At the HSE level, the fluorine interstitial adjacent to niobium replacing hafnium in monoclinic HfO2 (charge -2, spin 1, about C1 symmetry, nucleus: Nb with 7 O at 2.07 to 2.33 Å, part of the defect and with the most spin) (remark: transition-metal guests' couplings missed their lab check; the orbital term is left out, and may be large) shows an axial ⁹³Nb hyperfine coupling b (A∥ = a + 2b) of 18.9 MHz.
According to optB86b-vdW on r2SCAN geometries, potassium diffusing by the vacancy mechanism in ScAl (space group Pm-3m) (substitutional on the Al site, paired with V_Al) (remark: not checked against measurements; the whole cell distorts, so it may depend on the cell's size; activation energies built on it missed their lab check) has a migration barrier (in all three dimensions) of 2.57 eV and a top of the highest hop in which the guest moves (above the lowest guest-vacancy pair) of 2.57 eV.
According to PBEsol on HSE06 geometries, Sn on Ge's site next to interstitial H in diamond-cubic Ge (space group Fd-3m) (at the measured lattice, charge 0, spin 1/2, about C3v symmetry, nucleus: Ge with 4 Ge at 2.45 Å, 4.11 Å from the atom with the most spin, mean of 3 alike) (remark: this charge is never the stable one; not a gapped ground state in this method; sensitive to the k-mesh) has a net spin on the atom (in its Voronoi cell) of 0.011 electrons.
According to HSE, ruthenium replacing bismuth in Aurivillius-phase SrBi2Ta2O9 (space group Cmc21) has a distance from the Ru atom to its nearest neighbour, O (charge +5) of 1.65 Å, a displacement of the Ru atom from the lattice site (charge +5) of 0.64 Å, a distance from the Ru atom to its nearest neighbour, O (charge +4) of 1.64 Å, a displacement of the Ru atom from the lattice site (charge +4) of 0.61 Å, a distance from the Ru atom to its nearest neighbour, O (charge +3) of 1.62 Å and a displacement of the Ru atom from the lattice site (charge +3) of 0.59 Å.
According to a collision-limit estimate on r2SCAN-D4//PBE0-D3(BJ), the gas-phase reaction W(CO)5(NCMe) → W(CO)5 + MeCN (NCMe: acetonitrile) (remark: not checked against measurements) has a log10 of an upper bound on the high-pressure rate constant in s⁻¹ (200 °C) of 1.1, a log10 of an upper bound on the high-pressure rate constant in s⁻¹ (300 °C) of 4.0 and a log10 of an upper bound on the high-pressure rate constant in s⁻¹ (400 °C) of 6.1.
At the LAK on r2SCAN geometries level, an O atom (bonded to 4 Zn; 3.35 Å from the defect) at interstitial H (charge +1; as a hydroxyl; nearest metals Zn at 2.4 Å, Zn at 2.5 Å, In at 2.6 Å, In at 2.9 Å and Zn at 2.9 Å) in amorphous In-Zn oxide (In:Zn = 1:3) (remark: such values missed their lab check; a learned potential made the glass; includes a lasting rearrangement of the glass) shows a quadrupole coupling C_Q of ¹⁷O of 2.70 MHz.
At the transition-state theory on r2SCAN+rVV10 level, the reaction Ge-Ge + NH3 → Ge-NH2 + H-Ge of one molecule with one Ge-Ge bond in a-GeSe (one bond chosen as typical (2.6 Å), attacked Ge coordinated by 3 Se and 1 Ge, leaving Ge by 2 Se and 1 Ge, angles to the bond 94°, 103°) (remark: not checked against measurements; a learned potential made the glass; other bonds change too; may be several orders of magnitude too high; includes the molecule's move from another atom, where it may react more easily; the attacked bond doesn't fully break; no tunnelling or back reaction) shows a log10 of the rate constant in s⁻¹ (once the molecule is beside the bond, 25 °C) of -16.5.
At the r2SCAN+rVV10 level, a bilayer of WSSe (S-W-Se from the bottom) on WSSe (Se-W-S from the bottom) with its upper layer shifted 1/6 of the cell's long diagonal from AbA AbA stacking (at -4% biaxial strain, sites lettered from the bottom, anions in capitals, AbA BcB is at 1/3) (remark: not checked against measurements) shows an energy relative to AbA BcB stacking of 38.94 meV per unit cell, an interlayer spacing between the facing atomic planes of 3.465 Å and an electrostatic potential step (vacuum above minus below) of -8.8 mV.